Computed values

Q: What does AM05 give for Na2Mg2CS (space group No. 99)?
A: The directional harmonic mean hole mass ⟨1/mh*⟩⁻¹ is 0.956 m₀.

Task: estimate the DFT (PBEsol) result for InBi (space group No. 129) (uniaxial ε_[001] = +2.4%, ε⊥ = 0) (remark: doubtful).
Answer: Fermi-surface average of vF 6.690 10⁵ m/s

Task: estimate the PET-OMAD-S (machine-learned potential) result for In4Ga2Sb3As3 (space group No. 115) (uniaxial strain ∥ [110]: +3%).
Answer: V/N 30 A^3/atom

Task: estimate the PBE+U result for ReCrO4 (space group No. 12).
Answer: E_form -2.1 eV/atom

Task: estimate the DFT (PBEsol) result for alpha-W2C (space group No. 164).
Answer: D_calc 17.04 g/cm3, ⟨dNN⟩ 2.113 Å, lattice parameter a 3.032 Å, c-axis lattice parameter 4.649 Å and shortest interatomic distance involving W 2.113 Å
In experiments on it, the density is 17.2 g/cm³ (Mo2C type, pycnometer) and a = 2.98, c = 4.71 Å (Cd(OH)2 type, electron diffraction).

Task: estimate the DFT (PBE) result for an isolated sheet of ZrSnS4 (remark: without LO-TO splitting).
Answer: maximum zone-center phonon frequency (no LO-TO splitting) 336 cm^-1

Task: estimate the DFT (PBEsol) result for chalcopyrite AgAlS2.
Answer: lowest Γ-point phonon frequency excluding acoustic modes (imaginary reported as negative) 34.82 cm^-1

Q: What does EAM (force field) give for CoNiCu (space group P3m1)?
A: The isotropic shear modulus μ (Hill approximation) is 70.29 GPa, the VRH-averaged elastic modulus E is 183.1 GPa, the C11 is 275.8 GPa, the C12 is 108.6 GPa, the C13 is 82.72 GPa and the C33 is 291.0 GPa.

Task: estimate the r2SCAN+D3(BJ) result for Ga2PAs (space group No. 25) (remark: doubtful: it includes the strain energy of another functional's geometry).
Answer: total energy minus that of the Pm configuration in which 56% of pairs are unlike 2.297 meV/atom

Task: estimate the DFT (PBEsol) result for FeRhPdAl (space group No. 47) (remark: not the ground state).
Answer: lowest Γ-point phonon frequency excluding acoustic modes (imaginary reported as negative) 56.86 cm^-1

Task: estimate the DFT (PBE) result for Eu2SSe (space group R-3m).
Answer: magnetization M 3.5 Bohr magnetons per atom

Q: What does SevenNet-l3i5 (machine-learned potential) give for TiCrO3 (space group No. 155) ((0001) in-plane biaxial strain of +3%)?
A: The total energy per atom referenced to zero strain is 14.61 meV/atom and the average in-plane stress (tensile positive) is 7.284 GPa.

Task: estimate the PBE+D3 result for InB3P2Sb2 (space group No. 6) (remark: doubtful: it includes the strain energy of another functional's geometry).
Answer: E_form 0.1 eV/atom

Task: estimate the r2SCAN meta-GGA result for MgCdS2 (space group R3m) (+2% biaxial strain in the (0001) plane) (remark: without LO-TO splitting).
Answer: maximum zone-center phonon frequency (no LO-TO splitting) 334 cm^-1

Q: What does r2SCAN meta-GGA give for MgCdGeSiO6 (space group No. 146) ((0001) in-plane biaxial strain of -3%) (remark: doubtful)?
A: The directional harmonic mean hole mass ⟨1/mh*⟩⁻¹ is 1.659 m₀.

Q: What does PET-OMAD-S (machine-learned potential) give for WMoO6 (space group No. 99)?
A: The V/N is 14 A^3/atom.

Q: What does DFT (PBEsol) give for Fe3CoB4 (space group No. 6)?
A: The magnetization M is 0.4 Bohr magnetons per atom.

Q: What does optB86b-vdW give for NiAs-type MoN (remark: doubtful: the k-mesh, or the interpolation on it, may be too coarse)?
A: The DOS near EF (about ±0.2 eV) is 0.471 states/eV per atom.

Task: estimate the PET-OMat-S (machine-learned potential) result for SnGe2Si2 (space group No. 160).
Answer: lowest Γ-point phonon frequency excluding acoustic modes (imaginary reported as negative) 43.43 cm^-1

Task: estimate the DFT (PBEsol) result for CaZrO3 (space group No. 99) (remark: doubtful: it includes the strain energy of another functional's geometry).
Answer: E_form -3.3 eV/atom
Experimentally, CaZrO3 (Pnma) has a formation enthalpy of -1765.2 kJ/mol (298 K).

Task: estimate the MEAM (force field) result for 2H-SiC ((11-20) in-plane biaxial strain of -1%).
Answer: total energy per atom referenced to zero strain 3.427 meV/atom and average in-plane stress (tensile positive) -5.346 GPa

Task: estimate the DFT (PBEsol) result for alpha-GaN ((0001) in-plane biaxial strain of +1%).
Answer: strain perpendicular to the (0001) plane -0.480 %

Task: estimate the PBE+D4 result for Na2CuF4 (space group No. 14) (uniaxial strain ∥ [010]: +2%).
Answer: maximum local spin moment 0.761 μ_B

Task: estimate the DFT (PBEsol) result for ZrVWC2 (space group R3m) (+2.4% biaxial strain in the (0001) plane).
Answer: lattice parameter a 3.167 Å, c-axis lattice parameter 21.38 Å, D_calc 9.394 g/cm3, ⟨dNN⟩ 2.141 Å, shortest Zr nearest-neighbour distance 2.230 Å and longest Zr–neighbour distance in the first coordination sphere 2.230 Å

Q: What does DFT (PBE) give for eta2-AlCu?
A: The DOS near EF (about ±0.2 eV) is 0.194 states/eV per atom.

Q: What does HSE06 hybrid DFT give for cubic CaTiO3 (space group No. 221)?
A: The theoretical lowest direct bandgap is 3.767 eV.
When CaTiO3 (orthorhombic perovskite, Pnma) is measured, the smallest direct gap is 3.5 eV (Gamma-Gamma, approximate).

Task: estimate the MACE-MPA-0 (machine-learned potential) result for D03 Fe3Ga (space group Fm-3m) (on the lattice of Fe3Si) (remark: without LO-TO splitting).
Answer: maximum zone-center phonon frequency (no LO-TO splitting) 283 cm^-1

Q: What does r2SCAN meta-GGA give for RuCuAl4 (space group No. 65) (-1.5% (100) biaxial strain, out-of-plane dimension fixed)?
A: The DOS near EF (about ±0.2 eV) is 0.286 states/eV per atom, the total energy per atom referenced to zero strain is 7.061 meV/atom and the average in-plane stress (tensile positive) is -5.608 GPa.

Task: estimate the PET-OMAD-S (machine-learned potential) result for HgZn2SeTe2 (space group No. 156) ((10-10) in-plane biaxial strain of +1.5%).
Answer: lowest Γ-point phonon frequency excluding acoustic modes (imaginary reported as negative) 26.77 cm^-1

Q: What does DFT (PBEsol) give for TaAl3 (space group P4/mmm)?
A: The D_calc is 6.617 g/cm3, the ⟨dNN⟩ is 2.782 Å, the lattice parameter a is 2.782 Å, the c-axis lattice parameter is 8.491 Å and the mean bond length between the Al site and its 8 nearest neighbours is 2.834 Å.
As measured, TaAl3 (I4/mmm) has a density of 7.02 g/cm³ (298 K).

Task: estimate the PET-OMAD-S (machine-learned potential) result for In3AlGa2P6 (space group No. 157) (remark: without LO-TO splitting).
Answer: maximum zone-center phonon frequency (no LO-TO splitting) 402 cm^-1

Task: estimate the DFT (PBEsol) result for TaNb3Co12 (space group Pmm2).
Answer: E_form -0.2 eV/atom